## YAlGa6N8 (C2/m, No. 12)
PBEsol results
remark: doubtful: the gap is so narrow that the bands may be crossed or inverted
calculated direct band gap: 0.103 eV

## CaCdCl4, two-dimensional crystal, +3% in-plane uniaxial strain perpendicular to the shortest lattice vector
PBE results
calculated direct band gap: 4.042 eV

## 4H-ZnS
GW (G0W0@PBE) results
calculated direct band gap: 3.372 eV
expt.: band gap 3.85 eV (4H)

## GaP (R-3m, No. 166)
PBEsol results
calculated direct band gap: 1.208 eV
expt.: GaP (sphalerite, F-43m): smallest direct gap 2.9 eV